Calculated properties

Crystal & Space group & Method & Remark & Result \\
\hline
orthorhombic Ag2BiSbS4 & Imma, orthorhombic & r2SCAN with spin–orbit coupling & - & r2SCAN gap with the coupling 0.45 eV \\
monoclinic Rb2NaGaI4 & P2/m, monoclinic & HSE06 & - & calculated band gap 3.76 eV \\
cubic La3Au3Sb4 & I-43d, cubic & r2SCAN+rVV10 & - & field gradient Vzz (La) 4.41 ×10²¹ V/m²; field gradient's asymmetry (La) 0.00; quadrupole coupling size (La) 22.0 MHz; highest NQR line (La) 4.71 MHz; field gradient Vzz (Sb) -25.2 ×10²¹ V/m²; field gradient's asymmetry (Sb) 0.00 \\
monoclinic Ca5MnP4 & Cm, monoclinic & r2SCAN & - & magnetic moment 0.00 μB/atom \\
triclinic CaY2MoO6 & P1, triclinic & r2SCAN+U & - & bulk over shear modulus 2.35; longitudinal sound speed 6.64 km/s; transverse sound speed 3.46 km/s; mean sound speed 3.88 km/s; Debye temperature 482 K; minimum lattice thermal conductivity 1.3 W/(m K) \\
tetragonal MgZr3Zn4 & I4/mmm, tetragonal & r2SCAN & metallic, and in good metals electrons carry most of the heat & bulk over shear modulus 2.11; longitudinal sound speed 5.03 km/s; transverse sound speed 2.71 km/s; mean sound speed 3.03 km/s; Debye temperature 345 K; minimum lattice thermal conductivity 0.85 W/(m K) \\
Co3PdTe8 & C2/m & r2SCAN+rVV10 & - & formation energy -0.22 eV/atom \\
monoclinic Li4MnIrO6 & C2, monoclinic & r2SCAN+U & - & distance to the next valence band of its spin 0.19 eV \\
orthorhombic BaSr5In6 & Cmmm, orthorhombic & r2SCAN & - & interband ε2 (3 eV) 5.1; interband ε2 (5 eV) 4.3 \\
tetragonal YCuIn5 & P4/mmm, tetragonal & r2SCAN & - & elastic constant (C11) 99.0 GPa; elastic constant (C12) 34.8 GPa; elastic constant (C13) 53.3 GPa; elastic constant (C33) 95.9 GPa; elastic constant (C44) 16.7 GPa; elastic constant (C66) 32.2 GPa \\
YSc2S4 & Cmcm & r2SCAN & - & interband ε2 (0.5 eV) 11; interband ε2 (0.75 eV) 12; interband ε2 (1 eV) 7.1; interband ε2 (1.25 eV) 5.6; interband ε2 (1.5 eV) 2.9; interband ε2 (2 eV) 0.84 \\
monoclinic NaLuAs2O7 & C2, monoclinic & r2SCAN & - & volume 14.0 Å³/atom \\
cubic Fe2BeP & Fm-3m, cubic & r2SCAN & - & volume 9.0 Å³/atom \\
CaMg6Zn2 & P4/mmm & r2SCAN & - & resistivity times mean free path along worst axis 11.0 ×10⁻¹⁶ Ω m² \\
trigonal Mg3NbCo8 & P3m1, trigonal & r2SCAN & - & electrons per atom (filled shells, Nb 4d) 4.6; band centre from the Fermi level (filled shells, Nb 4d) -2.60 eV; electrons per atom (filled shells, Co 3d) 7.8; band centre from the Fermi level (filled shells, Co 3d) -2.77 eV \\
orthorhombic ZrV3B4 & Pmm2, orthorhombic & r2SCAN & - & colour CIELAB (L*) 76; colour CIELAB (a*) 1; colour CIELAB (b*) 0.00; colour CIELAB (C*) 1 \\
rhombohedral BaPdGaAl & R3m, rhombohedral & r2SCAN & - & magnetisation 0.076 T; spin polarisation at Fermi level 33 % \\
tetragonal CaMg2Au4 & I4/mmm, tetragonal & r2SCAN & - & interband ε2 (3 eV) 7.0; interband ε2 (5 eV) 4.6 \\
cubic NaCu3TiSe4 & P-43m, cubic & r2SCAN & - & field gradient Vzz (Na) 0.00 ×10²¹ V/m²; field gradient Vzz (Cu) -1.17 ×10²¹ V/m²; field gradient's asymmetry (Cu) 0.00; quadrupole coupling size (Cu) 6.20 MHz; highest NQR line (Cu) 3.10 MHz; field gradient Vzz (Ti) 0.00 ×10²¹ V/m² \\
Ni3Rh2Cu & Fddd & r2SCAN & - & mean Bader charge (Ni) 0.13 e; mean Bader charge (Rh) -0.26 e; mean Bader charge (Cu) 0.13 e \\
orthorhombic Ti3MoGa4 & Pmn2_1, orthorhombic & r2SCAN & - & permittivity at 633 nm (ε1) 5.7; permittivity at 633 nm (ε2) 23 \\
tetragonal CrNi15Cu4 & P4/mmm, tetragonal & r2SCAN & - & volume 10.8 Å³/atom \\
rhombohedral La2Al3Ge & R-3m, rhombohedral & r2SCAN & - & width of hyperbolic range 0.00 eV; mean interband ε2 from 800 to 2500 nm 46 \\
rhombohedral FeScIn2O6 & R3, rhombohedral & r2SCAN+U & - & calculated least direct gap slope with log volume -0.75 eV; log moment slope with log volume 0.03; hydrostatic bulk modulus 183 GPa \\